bare AlN(10-10), surface N atom (bonded to 3 Al, and to Ti of the adsorbate; 0.1 Å above the adsorbate-free surface's top heavy atom) beside the adsorbed product of the step TiCl4 → TiCl3* + Cl*, coverage 1.08 per nm² by r2SCAN ΔSCF on r2SCAN+rVV10 geometries (remark: its lab check passed, but had no case like this; the product may have lower forms) -> N 1s BE (vs. E_vac of the adsorbate-free surface, one-point calibration to experiment) 401.45 eV, nitrogen 1s core-electron binding energy shift (ΔCEBE) from the same level in the substrate 0.34 eV, N 1s XPS shift due to initial-state effects, measured from the substrate's own peak 0.60 eV, final-state (screening) contribution to the N 1s binding energy shift from the substrate line -0.26 eV